First-principles data

According to r²SCAN+rVV10, the reaction Hf* + N2H4(g) → Hf(N2H4)* at a top Hf atom (originally bonded to 4 O and 3 Cl) on chlorinated monoclinic HfO2(-111), with 9.2 Cl per nm² (1.31 nm² cell) (remark: not checked against measurements; includes the strain of a crowded layer; may include a rearrangement of the surface) has a ΔE of ligand uptake of -1.94 eV. According to rev-vdW-DF2//r²SCAN+rVV10, the reaction Zr* + F* + HCl(g) → ZrCl* + HF(g) at a top Zr atom (originally bonded to 6 F) on β-ZrF4(100) (1.54 nm² cell) (remark: not checked against measurements) has a ΔE of ligand uptake of 0.27 eV. At the rev-vdW-DF2//r²SCAN+rVV10 level, the reaction Hf* + F* + Hacac(g) → Hf(acac)* + HF(g) at the added Hf atom (originally bonded to 6 F) on (100) HfF4 with one additional HfF4 unit (cell area 1.52 nm²) (remark: not checked against measurements) shows a ΔE of ligand uptake of -0.96 eV. According to ωB97M-V//r²SCAN+rVV10, the reaction Al* + F* + Hacac(g) → Al(acac)* + HF(g) at a top Al atom (originally bonded to 3 O and 3 F) on fluorinated α-Al2O3 (0001) surface with an F coverage of 15.3 nm⁻² (cell area 1.37 nm²) (remark: not checked against measurements) has a ΔE of ligand uptake of 1.31 eV. According to HSE06-D3(BJ)//r²SCAN+rVV10, the reaction Ti(HCOO)2* + HCOOH(g) → Ti(HCOO)3* + H* (on O) at a top Ti atom (originally bonded to 5 O) on pristine rutile TiO2(110) (cell area 1.15 nm²) (remark: not checked against measurements; a state may be metastable; sensitive to the slab's thickness) has a ΔE of ligand uptake of -0.67 eV. At the rev-vdW-DF2//r²SCAN+rVV10 level, the reaction Mg* + F* + HI(g) → MgI* + HF(g) at a top Mg atom (originally bonded to 5 F) on MgF2(110) surface (cell area 1.58 nm²) (remark: not checked against measurements) shows a ΔE of ligand uptake of 0.64 eV. According to rev-vdW-DF2//r²SCAN+rVV10, the reaction ZnCl* + F* + SiCl4(g) → ZnCl2* + SiFCl3(g) at the added Zn atom (originally bonded to 5 F) on (110) ZnF2 with one additional ZnF2 unit (cell area 1.65 nm²) (remark: not checked against measurements) has a ΔE of ligand uptake of -0.82 eV. At the r²SCAN+rVV10 level, the reaction Zr(Me2amd)* + H(Me2amd)(g) → Zr(Me2amd)2* + H* (on O) (Me2amd = N,N'-dimethylacetamidinate) at a top Zr atom (originally bonded to 6 O) on pristine monoclinic ZrO2(-111) (cell area 1.33 nm²) (remark: not checked against measurements; a state may be metastable) shows a ΔE of ligand uptake of -0.91 eV. At the HSE06-D3(BJ)//r²SCAN+rVV10 level, the reaction Ga(py)* + pyridine(g) → Ga(py)2* (py = pyridine) at a top Ga atom (originally bonded to 5 F) on GaF3(01-12) at its fivefold site (2.01 nm² cell) (remark: not checked against measurements; a state may be metastable) shows a ΔE of ligand uptake of 0.22 eV. At the r²SCAN+rVV10 level, the reaction Al(CO)* + CO(g) → Al(CO)2* at a top Al atom (originally bonded to 4 F and 2 O) on amorphous AlOF (in a rebuilt form of the surface, 1.39 nm² cell) (remark: not checked against measurements; a state may be metastable; one site of one small amorphous model) shows a ΔE of ligand uptake of 0.86 eV. According to HSE06-D3(BJ)//r²SCAN+rVV10, the reaction ZrCl3* + F* + SiCl4(g) → ZrCl4* + SiFCl3(g) at the added Zr atom (originally bonded to 6 F) on β-ZrF4(100) with one added ZrF4 unit (cell area 1.54 nm²) (remark: not checked against measurements; a state may be metastable) has a ΔE of ligand uptake of -0.19 eV. According to rev-vdW-DF2//r²SCAN+rVV10, the reaction Ni* + SMe2(g) → Ni(SMe2)* at a top Ni atom (originally bonded to 5 Cl) on NiCl2(10-14) surface (cell area 1.44 nm²) (remark: not checked against measurements) has a ΔE of ligand uptake of -1.15 eV. At the HSE06-D3(BJ)//r²SCAN+rVV10 level, the reaction Al(CH3)* + F* + Al(CH3)3(g) → Al(CH3)2* + AlF(CH3)2(g) at a top Al atom (originally bonded to 5 F) on amorphous AlF3 (1.39 nm² cell) (remark: not checked against measurements; a state may be metastable; one site of one small amorphous model) shows a ΔE of ligand uptake of 0.82 eV. According to ωB97M-V//r²SCAN+rVV10, the reaction Sc* + NH3(g) → Sc(NH3)* at a top Sc atom (originally bonded to 5 F) on fivefold-coordinated site on ScF3(100) (cell area 1.62 nm²) (remark: not checked against measurements) has a ΔE of ligand uptake of -1.84 eV. According to RPBE//r²SCAN+rVV10, the reaction GaCl2* + F* + SiCl4(g) → GaCl3* + SiFCl3(g) at a top Ga atom (originally bonded to 3 F and 2 O) on fluorinated β-Ga2O3(010), with 11.6 F per nm² (1.37 nm² cell) (remark: not checked against measurements; a state may be metastable; the surface is metastable, as it has a lower form) has a ΔE of ligand uptake of -0.67 eV. According to rev-vdW-DF2//r²SCAN+rVV10, the reaction Cu(PMe3)* + PMe3(g) → Cu(PMe3)2* at a top Cu atom (originally bonded to 4 Cl) on CuCl2(001) surface (cell area 1.67 nm²) (remark: not checked against measurements; a lower magnetic state may exist; a state may be metastable; a structure isn't fully relaxed; another spin state is close in energy; includes a change of distant moments; its electronic state is in doubt) has a ΔE of ligand uptake of -1.26 eV. At the HSE06-D3(BJ)//r²SCAN+rVV10 level, the reaction YCl* + F* + HCl(g) → YCl2* + HF(g) at a top Y atom (originally bonded to 3 O and 3 F) on fluorinated bixbyite Y2O3(111) with 3.1 F/nm² (cell area 1.94 nm²) (remark: not checked against measurements; a state may be metastable) shows a ΔE of ligand uptake of -0.11 eV. At the r²SCAN+rVV10 level, the reaction Zr* + F* + HBr(g) → ZrBr* + HF(g) at a top Zr atom (originally bonded to already come out onto the surface, 6.4 Å from its site, and has 6 F) on ZrO2(-111) (monoclinic, fluorinated surface, 18.0 F/nm²) (with surface reconstruction, 1.33 nm² surface cell) (remark: not checked against measurements; a state may be metastable; the surface has many rebuilt forms, and lower ones may exist; the surface is metastable, as it has a lower form) shows a ΔE of ligand uptake of 0.21 eV. According to rev-vdW-DF2//r²SCAN+rVV10, the reaction Mg* + Cl* + CH4(g) → Mg(CH3)* + HCl(g) at a top Mg atom (originally bonded to 5 Cl) on MgCl2(10-14) surface (cell area 1.56 nm²) (remark: not checked against measurements) has a ΔE of ligand uptake of 2.71 eV. According to HSE06-D3(BJ)//r²SCAN+rVV10, the reaction Sn(CH3COO)3* + CH3COOH(g) → Sn(CH3COO)4* + H* (on O) at a top Sn atom (originally bonded to 5 O) on bare rutile SnO2(110) (1.29 nm² cell) (remark: not checked against measurements; a state may be metastable; crowded by its periodic images; sensitive to the slab's thickness) has a ΔE of ligand uptake of -0.60 eV. According to ωB97M-V//r²SCAN+rVV10, the reaction Ga(CH3)2* + F* + Al(CH3)3(g) → Ga(CH3)3* + AlF(CH3)2(g) at a top Ga atom (originally bonded to 3 N and 3 F) on GaN(0001), with three F for every four top Ga atoms (cell area 1.40 nm²) (remark: not checked against measurements; a state may be metastable; the polar slab has an unscreened field) has a ΔE of ligand uptake of -0.38 eV. At the rev-vdW-DF2//r²SCAN+rVV10 level, the reaction PtCl2(NH3)* + NH3(g) → PtCl2(NH3)2* at the added Pt atom (originally bonded to 3 Pt) on Pt(111) with an adatom (1.67 nm² cell) (remark: not checked against measurements; a state may be metastable; its electronic state is in doubt; r2SCAN+rVV10's magnetism here may be an artefact) shows a ΔE of ligand uptake of -0.77 eV. According to RPBE//r²SCAN+rVV10, the reaction Pb* + F* + Sn(acac)2(g) → Pb(acac)* + SnF(acac)(g) at a top Pb atom (originally bonded to 7 F) on (111)-oriented β-PbF2 surface (cell area 1.35 nm²) (remark: not checked against measurements) has a ΔE of ligand uptake of 1.06 eV. According to ωB97M-V//r²SCAN+rVV10, the reaction Ba(acac)* + F* + Hacac(g) → Ba(acac)2* + HF(g) at a top Ba atom (originally bonded to 7 F) on BaF2(111) surface (cell area 1.48 nm²) (remark: not checked against measurements) has a ΔE of ligand uptake of 0.02 eV. At the r²SCAN+rVV10 level, the reaction Zn* + F* + C2H6(g) → Zn(C2H5)* + HF(g) at a top Zn atom (originally bonded to 4 F and 1 O) on fluorinated (10-10)-oriented wurtzite ZnO, fluorine areal density 11.9×10¹⁴ cm⁻² (cell area 1.34 nm²) (remark: not checked against measurements; the surface is metastable, as it has a lower form) shows a ΔE of ligand uptake of 1.61 eV. At the r²SCAN+rVV10 level, the reaction Ru(CO)2* + CO(g) → Ru(CO)3* at the added Ru atom (originally bonded to 3 Ru) on Ru(0001) with an adatom (cell area 1.57 nm²) (remark: not checked against measurements; a state may be metastable; its electronic state is in doubt) shows a ΔE of ligand uptake of -2.11 eV. At the rev-vdW-DF2//r²SCAN+rVV10 level, the reaction CoCl2(PMe3)* + PMe3(g) → CoCl2(PMe3)2* at the added Co atom (originally bonded to 3 Co) on Co(0001) with an adatom (cell area 1.31 nm²) (remark: not checked against measurements; a ligand lies nearer to the terrace than to the adatom; a state may be metastable) shows a ΔE of ligand uptake of -1.14 eV.